compound	space group	system	method	remark	result
dimagnesium silicide	Pnma	+1.6% uniaxial strain along [001]	HSE06	-	density of states within about 0.4 eV of the Fermi energy 0.138 states/eV per atom
ordered Ba2.5Sr0.5LaSn4	I4/mmm	-	r2SCAN	-	density of states within about 0.4 eV of the Fermi energy 0.559 states/eV per atom
Mn1 Ni1 O8 Te2	P-3m1	on the lattice of MnNiSe2O8	PBEsol	-	density of states within about 0.4 eV of the Fermi energy 0.214 states/eV per atom; spin polarisation near the Fermi level 34.20 %; highest spin magnetic moment among all atomic sites 4.255 μ_B
Ni1 O4 V1	Imma	-2.4% biaxial strain in the (001) plane	GAM	-	density of states within about 0.4 eV of the Fermi energy 0.408 states/eV per atom; spin polarisation near the Fermi level -22.90 %; highest spin magnetic moment among all atomic sites 0.711 μ_B
Cr1 Mo2 N4 Ti1	Imma	-	PBEsol	-	density of states within about 0.4 eV of the Fermi energy 0.588 states/eV per atom; spin polarisation near the Fermi level 16.95 %; highest spin magnetic moment among all atomic sites 2.434 μ_B
Ni1 Si1 V1	Pnma	-1% biaxial strain in the (010) plane	PBEsol	-	density of states within about 0.4 eV of the Fermi energy 0.817 states/eV per atom; E_strained − E_unstrained 1.645 meV atom⁻¹; half-trace of the in-plane stress tensor (compression negative) -2.235 GPa
filled skutterudite CaFe4Sb12	-	no spin	WC	-	density of states within about 0.4 eV of the Fermi energy 0.942 states/eV per atom
C8 Nb1 Si3 W4	P3m1	-	PBEsol	-	density of states within about 0.4 eV of the Fermi energy 0.461 states/eV per atom
Sc1 Se5	Cmcm	-	rev-vdW-DF2	-	density of states within about 0.4 eV of the Fermi energy 0.401 states/eV per atom
C2 Mo1 N4 Ru1 Ta4	Cm	-	WC	-	density of states within about 0.4 eV of the Fermi energy 0.427 states/eV per atom
Cu3 In4 Ni5	P3m1	on the lattice of Ni5Ag3In4	LDA	-	density of states within about 0.4 eV of the Fermi energy 0.685 states/eV per atom
Nb2 Se8 V1 W1	Pmm2	-	r2SCAN+D3(BJ)	-	density of states within about 0.4 eV of the Fermi energy 0.310 states/eV per atom; polycrystalline shear modulus in the Voigt-Reuss-Hill approximation 28.41 GPa; VRH-averaged elastic modulus E 70.95 GPa; highest spin magnetic moment among all atomic sites 1.399 μ_B; polycrystalline Poisson's ratio ν (Hill average) 0.249
HfZrNb6N8	Fmmm	-	PBEsol	-	density of states within about 0.4 eV of the Fermi energy 0.424 states/eV per atom
F6 Ga1 Ni1	R-3	spins alternating (0001) planes	PBEsol	-	density of states within about 0.4 eV of the Fermi energy 0.389 states/eV per atom; highest spin magnetic moment among all atomic sites 0.822 μ_B; total energy minus that of the run with ferromagnetic starting moments 43.06 meV per Ni atom
Co3RuNi4Si4	P-1	-1% biaxial strain in the (100) plane	PBEsol	-	density of states within about 0.4 eV of the Fermi energy 0.767 states/eV per atom; E_strained − E_unstrained 2.281 meV atom⁻¹; half-trace of the in-plane stress tensor (compression negative) -3.420 GPa
Ag2 Au9 Cu1	C2/m	-	PBEsol	doubtful	density of states within about 0.4 eV of the Fermi energy 0.278 states/eV per atom
Sc4Ni6SiGe	P-3m1	+1.6% uniaxial strain along [11-20]	WC	-	density of states within about 0.4 eV of the Fermi energy 0.641 states/eV per atom
Co4 Fe1 Ni8	C2/m	at 6 GPa	HSE12	-	density of states within about 0.4 eV of the Fermi energy 0.284 states/eV per atom; spin polarisation near the Fermi level -32.94 %; highest spin magnetic moment among all atomic sites 3.365 μ_B
Nb1 Pt1 S2 Se1 Te1	P1	-	LDA	-	density of states within about 0.4 eV of the Fermi energy 0.520 states/eV per atom
NbW3S3Se5	P3m1	-1% biaxial strain in the (0001) plane	HSE06+D3(BJ)	-	density of states within about 0.4 eV of the Fermi energy 0.210 states/eV per atom
Ge1 Pd1 Ti1	Pnma	-1% biaxial strain in the (100) plane	r2SCAN	-	density of states within about 0.4 eV of the Fermi energy 0.393 states/eV per atom; E_strained − E_unstrained 2.940 meV atom⁻¹; half-trace of the in-plane stress tensor (compression negative) -2.992 GPa
Al1 Pt9 Sn2	P4/mmm	-	N12	-	density of states within about 0.4 eV of the Fermi energy 0.427 states/eV per atom
V2Ti3Si4	P21/c	-	r2SCAN	-	density of states within about 0.4 eV of the Fermi energy 0.469 states/eV per atom
Al4 In2 N3 Sb3	Cm	-	r2SCAN	doubtful	density of states within about 0.4 eV of the Fermi energy 0.128 states/eV per atom